First-principles data

r2SCAN+rVV10 predicts that wurtzite Al0.83Sc0.17N with La on 12.5% of the cation sites (stress-free, one quasi-random Al34Sc8La6N48 cell) has a mean Bader charge of Al of 2.48 e, a mean Bader charge of La of 1.80 e, a mean Bader charge of Sc of 1.88 e and a mean Bader charge of N of -2.30 e.

r2SCAN+rVV10 predicts that planar-constrained hexagonal h-AlN with 16.7% of the cations replaced by Sc (clamped to the wurtzite phase's (0001) plane at -1% biaxial strain, one quasi-random Al40Sc8N48 cell) has a mean Bader charge of Al of 2.52 e, a mean Bader charge of Sc of 1.84 e and a mean Bader charge of N of -2.41 e.